{"compound": "F-43m SiGe containing 3.7×10²⁰ cm⁻³ of Tl_Ge defects (1.56% of Ge sites)", "system": "non-SOC calculation, ordered alloy host at its undoped r2SCAN lattice constants, periodic neutral impurity array", "method": "LAK on r2SCAN geometries", "remark": "not checked against measurements", "shift of the valence band edge on doping (aligned at the host's cores) [eV]": 0.150, "spectral weight kept by the valence band edge [%]": 81, "share of the valence band edge on Tl [%]": 6.7, "shift of the conduction band edge on doping (aligned at the host's cores) [eV]": 0.027, "spectral weight kept by the conduction band edge [%]": 99, "share of the conduction band edge on Tl [%]": 0.6}
{"compound": "SiGe (F-43m) with In on 3.7% of the Si sites (8.7×10²⁰ cm⁻³)", "system": "ordered alloy, periodic array of neutral dopants, at the undoped r2SCAN lattice, no spin-orbit coupling", "method": "HSE06 on r2SCAN geometries", "remark": "not checked against measurements", "shift of the valence band edge on doping (aligned at the host's cores) [eV]": 0.293, "spectral weight kept by the valence band edge [%]": 78, "share of the valence band edge on In [%]": 8.6, "shift of the conduction band edge on doping (aligned at the host's cores) [eV]": 0.055, "spectral weight kept by the conduction band edge [%]": 97, "share of the conduction band edge on In [%]": 1.5}
{"compound": "GaN (P63mc) with Si on 6.25% of the Ga sites (2.7×10²¹ cm⁻³)", "system": "periodic array of neutral dopants, at the undoped r2SCAN lattice, no spin-orbit coupling", "method": "r²SCAN", "remark": "not checked against measurements", "shift of the valence band edge on doping (aligned at the host's cores) [eV]": -0.077, "spectral weight kept by the valence band edge [%]": 83, "share of the valence band edge on Si [%]": 0.3, "shift of the conduction band edge on doping (aligned at the host's cores) [eV]": -0.162, "spectral weight kept by the conduction band edge [%]": 98, "share of the conduction band edge on Si [%]": 2.8}
{"compound": "Cl-doped 2H-MoSe2 (P63/mmc) with 2.08% of Se sites substituted (6.7×10²⁰ cm⁻³)", "system": "bulk layered material, ordered neutral dopants, lattice constants fixed at pristine r2SCAN+rVV10 values, SOC neglected", "method": "TASK on r2SCAN+rVV10 geometries", "remark": "not checked against measurements; its carriers are neither clearly free nor bound", "shift of the valence band edge on doping (aligned at the host's cores) [eV]": -0.023, "spectral weight kept by the valence band edge [%]": 99, "share of the valence band edge on Cl [%]": 0.2}